Mg5In6Ga (Immm)
functional: r2SCAN
absorption of a small sphere in water (400 to 700 nm): 4.9 μm²/μm³
absorption of a small sphere in water (700 to 1350 nm): 1.6 μm²/μm³

C4H8AgNO4S2 (#14)
functional: r²SCAN+rVV10
electrons per atom (filled shells, N 2p): 1.8
band centre from the valence band top (filled shells, N 2p): -9.02 eV
electrons per atom (filled shells, H 1s): 0.6
band centre from the valence band top (filled shells, H 1s): -6.44 eV
electrons per atom (filled shells, S 3p): 4.0
band centre from the valence band top (filled shells, S 3p): -3.96 eV